Simulation summary

- Mg4La5Al [P4/mmm], neutral Al-on-Mg antisite (14-fold site), 40-atom cell: DFT-r2SCAN maximum displacement of a host atom from its unrelaxed position 0.128 Å
- In4AlAs3Sb2 [R3m], Bi substituting for Sb (next to 4 In), 1 in 8: r2SCAN+D3(BJ) substitutional energy 0.5 eV
- zirconium sulfide ZrS3 [P2_1/m, no. 11], 2D sheet, 1L nanosheet: DFT-PBEsol EA 4.9 eV
- Ca2Zn7Ga [P-4m2], neutral Zn vacancy (site 1 of 5), 30-atom cell, from the pure elements: PET-MAD-S 1.6 (machine-learned potential) defect formation enthalpy ΔHf 0.7 eV
- TaV2Mn3 intermetallic [P4/mmm, no. 123], neutral missing manganese atom (Va_Mn) (next to 6 Mn, 4 Ta and 4 V), vs. pure elements, 24 atoms/cell: DFT-HSE06 (remark: doubtful: it includes the strain energy of another functional's geometry) defect formation enthalpy ΔHf 1.4 eV
- ScTiCo2 intermetallic, (110)-oriented slab, approximately 8 Å thick, with Mg on the outermost Sc sites: DFT-r2SCAN electron work function 4.2 eV
- 3R-InAgO2, substitutional tantalum on the silver site (Ta_Ag), 1 of 7 replaced: DFT-HSE06 calculated largest gap near EF 0.570 eV, calculated E_gap (HOMO-LUMO) 0.281 eV, net μ_spin per cell 2 Bohr magnetons; vs experiment: undoped InAgO2 (α, delafossite, R-3m): band gap = 1.9 eV
- thallium manganese tin chloride Tl2MnSnCl6 [R-3, no. 148], substitutional indium on the manganese site (In_Mn), 1 of 4 replaced: DFT (LDA) (remark: not the ground state; doubtful: the moment doesn't fit the electron count, so bands are partly filled on this k-mesh) net μ_spin per cell 15 Bohr magnetons, max. atomic spin moment ms 4.402 Bohr magnetons
- magnesium hafnium arsenide MgHfAs2 [R3m, no. 160], (11-20) face, 9.5-Å-thick slab: DFT-r2SCAN nearest-neighbor distance averaged over all atoms 2.631 Å, height difference between the highest and lowest nuclei in the film 8.177 Å, smallest interatomic separation 2.557 Å
- tantalum molybdenum silicide Ta3MoSi2 [Fmm2, no. 42]: DFT (LDA) D(E) averaged from about 0.2 eV below to about 0.2 eV above EF 0.799 states/eV per atom
- ZrCo2Ni4 intermetallic [I4/mmm, no. 139], (101) face, 11.0-Å-thick slab: DFT-PBEsol electron work function 5.0 eV
- RuGeSi(100) surface [P4/nmm, no. 129], 10.2-Å-thick slab: DFT-HSE06 D(E) averaged from about 0.2 eV below to about 0.2 eV above EF 0.265 states/eV per atom
- Tl2ReCl6 [Fm-3m]: DFT-r2SCAN (remark: not the ground state) volume 27 Å³/atom
- NiAu6Cu5 [Immm], (001) surface, 17.9 Å film: HSE03 (remark: doubtful: it includes the strain energy of another functional's geometry) surface formation energy 1.1 J m⁻²
- platinum nickel antimonide PtNiSb4 [P2/m, no. 10], (110) face, 12.6-Å-thick slab: WC electron work function 4.7 eV
- Zn2CdSTe2 [Imm2, no. 44], substitutional chlorine on the sulfur site (Cl_S), 1 of 5 replaced: DFT-PBEsol calculated largest gap near EF 0.753 eV, calculated E_gap (HOMO-LUMO) 0.000 eV
- zirconium iron phosphide ZrFe6P4 [P-6m2, no. 187], neutral phosphorus-on-iron antisite (P_Fe) (11-fold site), 33-atom supercell: DFT-r2SCAN avg. 1NN radial relaxation around the defect (+ outward, − inward) -0.013 Å, maximum displacement of a host atom from its unrelaxed position 0.305 Å
- silver gold selenide Ag3AuSe2 [R32, no. 155], (10-10) face, 4.2-Å-thick slab: MS-B86bl EA 3.7 eV
- BaLa2O2 [I4/mmm], (101) surface, 4.1 Å film: MACE-MPA-0 (machine-learned potential) surface formation energy 0.4 J m⁻²
- LuH2O2Cl(010) surface [P2_1/m, no. 11], 5.2-Å-thick slab: DFT-HSE06 height difference between the highest and lowest nuclei in the film 6.295 Å, smallest interatomic separation 0.957 Å
- Mg9AlPd4Cu2 [P1], far pair: DFT-r2SCAN (remark: doubtful: the reference from which the result counts may be unsound) energy of the pair relative to the two isolated defects 0.115 eV
- Zn2Sn2PBiSb2 [C2, no. 5]: DFT-PBEsol average nearest-neighbor distance around Sb (CN = 4) 2.720 Å, average nearest-neighbor distance around Bi (CN = 4) 2.826 Å
- ScSbSe2Te [Cm, no. 8]: rVV10 volume 29 Å³/atom
- calcium tungsten nitride Ca3WN3 [P6_3/m, no. 176]: DFT-HSE06 (remark: doubtful: it includes the strain energy of another functional's geometry) formation energy -0.8 eV per atom